DFT results

Q: What does DFT (r2SCAN) give for CoIr4 (space group R-3m, #166)?
A: The density is 20.13 g/cm3, the energy above the convex hull of competing phases is 26 meV/atom, the cohesive energy is 6.62 eV atom⁻¹ and the D(EF) is 0.90 per eV per atom.

Task: estimate the HSE06+D3 result for K2P3 (space group Fmmm, #69).
Answer: mean atomic volume 26.5 Å³ per atom

Q: What does DFT (r2SCAN) give for Ti8C2N3 (space group C2/m, #12)?
A: The K0 is 192 GPa.

Q: What does r2SCAN+rVV10 give for the (100) facet of GeSiS4 (space group P2_1/c, #14)?
A: The surface energy is 0.13 J m⁻².

Q: What does DFT (LDA) give for the (101) surface of Ti6Ge5 (space group Ibam)?
A: The work function φ is 4.29 eV.

Q: What does r2SCAN+U give for the (10-1) facet of BiFe7(PO4)8 (space group P1, #1) (remark: perhaps lowered by a distortion)?
A: The surface energy is 0.62 J m⁻².

Task: estimate the r2SCAN+rVV10 result for CdGeAsP (space group I2_12_12_1, #24).
Answer: interband spacing to the next-higher band at the electron band edge 0.78 eV, minimum splitting between the top two valence bands near the VBM 0.11 eV, smallest principal effective mass of holes 0.18 mₑ, largest principal effective mass of holes 0.45 mₑ, depth of the highest opposite-spin valence state below the valence band maximum 0.00 eV and splitting between the top two valence bands at the VBM 0.18 eV

Q: What does DFT (r2SCAN) give for ThPt2Zn4 (space group P4_2/mnm, #136)?
A: The calculated band gap is 0.00 eV.

Task: estimate the DFT (r2SCAN) result for Cu15Ge4 (space group I-43d).
Answer: calculated band gap 0.00 eV

Q: What does r2SCAN, against HSE06's band edges give for S-site Si in Ag2ZnIn2S5 (space group Cm, #8)?
A: The acceptor level position above Ev is 1.22 eV and the deepest defect level measured from the nearest band edge is 0.02 eV.

Q: What does DFT (r2SCAN) give for the (112) facet of Mn4Fe3Al (space group C2/m, #12)?
A: The work function φ is 4.49 eV.

Task: estimate the DFT (r2SCAN) result for the (101) facet of TiZn8Si7Sb16 (space group I-4, #82) (remark: perhaps lowered by a distortion).
Answer: surface energy 0.69 J m⁻²